Simulation summary

[PET-OMAD-S (machine-learned potential)] Al4Rh3Ru (P4/mmm) (remark: without LO-TO splitting): highest zone-center phonon = 390 cm⁻¹
[MACE-MPA-0 (machine-learned potential)] Ir2SrO6 (P-31m): formation energy = -1.45 eV per atom
[PET-MAD-S 1.6 (machine-learned potential)] Al3As2Sb (Imm2): bulk modulus = 60 GPa
[r²SCAN+D4+SOC] Cd2Ba3Sb4 (C2/m): formation energy = -0.96 eV per atom
[r²SCAN+rVV10+SOC] ordered In1.5Al0.5NP (Amm2): volume = 18.6 Å³ per atom
[HSE03] Sc2CdO (R3m): density of states within about 0.2 eV of the Fermi level = 0.518 states/eV per atom, mean Fermi velocity = 3.568 10⁵ m/s
[DFT-PBEsol] ZrPtGe (F-43m): static dielectric constant = 20.8
[DFT-PBEsol] Mg2CdZnSe4 (R3m): theoretical smallest direct gap = 0.487 eV